Computed values

- hexagonal LaCoSn (space group P63/mmc, hexagonal): r²SCAN density 7.04 g/cc, energy above the convex hull of competing phases 217 meV per atom, cohesive energy of the solid 4.37 eV atom⁻¹, density of states at the Fermi level 0.39 per eV per atom
- trigonal Ti3Nb2Mn7 (space group P-3m1, trigonal): r²SCAN compression modulus 89 GPa
- monoclinic Fe3TaSe5 (space group Pm, monoclinic): r2SCAN+rVV10 calculated band gap 0.00 eV
- triclinic BaSb2F12 (space group P-1, triclinic), scheme: MBD-FI, parts: layers: HSE06 without dispersion (on r2SCAN+rVV10's structures) HSE06 interlayer binding energy without van der Waals correction -4.1 meV/Å^2
- monoclinic LuCoC (space group P21/c, monoclinic): r²SCAN compression modulus 104 GPa
- monoclinic TaNbSi2N6 (space group Pm, monoclinic): r²SCAN density 5.89 g/cc, energy above the convex hull of competing phases 82 meV per atom, cohesive energy of the solid 6.39 eV atom⁻¹
- Sc2Mn3Co (space group P63/mmc): GGA-PBEsol volume per atom 13.2 Å³ per atom
- rhombohedral ThHf2Fe9 (space group R-3m, rhombohedral): r²SCAN volume per atom 14.8 Å³ per atom
- triclinic Mn2(SO4)3 (space group P-1, triclinic): r2SCAN+U+rVV10 volume per atom 12.6 Å³ per atom
- rhombohedral LiCa2CuSeS2 (space group R3m, rhombohedral): HSE calculated direct band gap 3.09 eV
- orthorhombic RbK2LiGe3Si (space group Pnma, orthorhombic): r²SCAN net magnetization 0.00 μB per atom
- monoclinic K8Ag2MoS8 (space group C2, monoclinic): HSE calculated direct band gap 1.64 eV, calculated band-gap energy (incl. SOC) 1.57 eV
- NaBe2BC2 (space group Pnma): HSE calculated band gap 2.35 eV
- monoclinic Ru2OBr2Cl4(20-3) (space group Cm, monoclinic): r2SCAN+rVV10 surface energy 0.16 J/m^2
- tetragonal Mn2Co4SiAs (space group P4/mmm, tetragonal): r²SCAN volume per atom 11.3 Å³ per atom
- LaBi3O6 (space group I4/mmm): r2SCAN+rVV10 volume per atom 17.4 Å³ per atom
- triclinic YReNSeF2 (space group P-1, triclinic): r2SCAN+rVV10 ΔE_f -2.31 eV atom⁻¹
- chalcopyrite LiGaTe2: r2SCANh volume per atom 29.9 Å³ per atom
- BaCuTiTe3 (space group Cmcm), (130) surface: GGA-PBEsol surface energy 0.37 J/m^2
- NASICON LiTi2(PO4)3(01-12): r²SCAN surface energy 0.73 J/m^2
- monoclinic Ni2WO5 (space group P21/c, monoclinic): r2SCAN+U site magnetic moment (max.) 1.69 Bohr magnetons, net magnetization 0.00 T, E(lowest non-FM order) − E(FM) -5 meV per magnetic atom
- triclinic Ge2ON2 (space group P-1, triclinic): r²SCAN ΔE_f -0.50 eV atom⁻¹
- Sr2CaSe (space group P4/nmm): GGA-PBEsol volume per atom 39.0 Å³ per atom
- tetragonal YMnCoSi2 (space group I-4m2, tetragonal): r²SCAN volume per atom 15.4 Å³ per atom